First-principles data

LDA+U run on YGa3 in Pm-3m finished: density of states within about 0.4 eV of the Fermi energy = 0.357 states/eV per atom
GFN1-xTB (tight binding) run on rock-salt InN in Fm-3m finished: longitudinal wave speed cL in a polycrystal = 5.452 km s⁻¹, polycrystalline shear wave velocity = 3.115 km s⁻¹, Debye temperature derived from elastic moduli = 424.1 K [observed: InN (P63mc): Debye temperature = 660 K (calorimetric, fit over narrow temperature range, heat capacity Debye fit)]
HSE03 run on SiGe in R-3m, -1% uniaxial strain along [11-20] finished: computed band gap = 0.76 eV [observed: Si0.5Ge0.5 (alloy, amorphous): optical gap = 1.45 eV (film, hydrogenated a-Si,Ge:H, about 50 at.% Ge, glow discharge, Tauc plot)]
PBE+U run on tapiolite-(Mn) (MnO6Ta2) finished: largest single-site spin moment (m_max) = 4.476 μ_B
HSE06@PBE run on In2GaAl3N6 in Cm finished: computed lowest direct bandgap = 2.709 eV
GGA-PBEsol run on Ge3Si in R3m, rhombohedral, -1.5% isotropic strain within the (0001) plane finished: strain energy = 6.038 meV per atom, average in-plane stress (σxx + σyy)/2 (tensile > 0) = -2.903 GPa
rev-vdW-DF2 run on Sn2Ge2Se3Te in Pm finished: volume = 26.8 A^3/atom
PBE+U run on F7Na3V in P4/mbm, tetragonal finished: computed band gap on the k-point mesh, which may exceed the true gap (0 if below 0.1 eV) = 2.01 eV
GGA-PBE run on MgMnSe2 in Cm, monoclinic, +1.5% biaxial strain parallel to (001), zero out-of-plane strain finished: largest single-site spin moment (m_max) = 4.362 μ_B, strain energy = 3.687 meV per atom, average in-plane stress (σxx + σyy)/2 (tensile > 0) = 1.497 GPa
GGA-PBE run on Cu2GaInO4 in P-3m1, trigonal, +2% biaxial strain parallel to (10-10), zero out-of-plane strain (remark: doubtful) finished: strain energy = 10.47 meV per atom
GGA-PBE run on GeTeTl, 2D slab finished: WF = 5.30 eV
PBE0@PBE run on CaO2Sn in P4mm, tetragonal finished: computed band gap = 2.90 eV
MACE-MPA-0 (machine-learned potential) run on HfO4Sn in P2_12_12, orthorhombic finished: formation enthalpy = -2.73 eV per atom
r2SCAN meta-GGA run on Ba2RuNbO6 in P4/mmm finished: theoretical density = 6.998 g/cm³, average nearest-neighbor distance ⟨dNN⟩ = 2.160 Å, cell length a = 4.074 Å, c lattice constant = 8.073 Å, mean distance between the ruthenium site and the 6 closest atoms = 2.051 Å
PBE+D3(BJ) run on 3R-MoSSe in R3m, rhombohedral finished: volume = 18.3 A^3/atom
GGA-PBE run on AgAlCl6K2 in Fm-3m, cubic, -0.8% isotropic strain within the (001) plane finished: computed lowest direct bandgap = 2.125 eV
GGA-PBE run on CuInO2 in P3m1, trigonal finished: formation enthalpy = -0.87 eV per atom
HSE06 hybrid DFT run on MnS2 in Fd-3m, cubic finished: largest single-site spin moment (m_max) = 3.308 μ_B [observed: MnS2 (Pa-3): ordered moment = 5 μB (for Mn, 4.2 K)]
r2SCAN meta-GGA run on C4TaZr3 in Pm-3m, cubic finished: density of states within about 0.2 eV of the Fermi energy = 0.177 states/eV per atom
MACE-MPA-0 (machine-learned potential) run on B2MnMo in I-4m2, tetragonal (remark: without LO-TO splitting) finished: highest optical phonon frequency at Γ = 723 cm⁻¹
r2SCAN meta-GGA run on Ag6SnZn in Pmm2, orthorhombic finished: cell length a = 4.720 Å, unit cell dimension b = 5.926 Å, c lattice constant = 5.056 Å, theoretical density = 9.759 g/cm³, average nearest-neighbor distance ⟨dNN⟩ = 2.874 Å, shortest center-to-vertex distance in the Ag coordination polyhedron = 2.850 Å
HSE06@PBE run on MgOSe in R3, rhombohedral, in the unit cell of MgTeO finished: computed lowest direct bandgap = 2.330 eV
GGA-PBEsol run on Na3Cr3GeO8 in P2/m, -1% uniaxial strain along [010] finished: reciprocal of the direction-averaged inverse hole effective mass = 3.094 m_e, largest single-site spin moment (m_max) = 2.722 μ_B, strain energy = 1.036 meV per atom, applied uniaxial stress (σ > 0 for tension) = -2.861 GPa
MACE-MPA-0 (machine-learned potential) run on Ge2Sc2Se2Te3 in Cm, monoclinic (remark: without LO-TO splitting) finished: highest optical phonon frequency at Γ = 209 cm⁻¹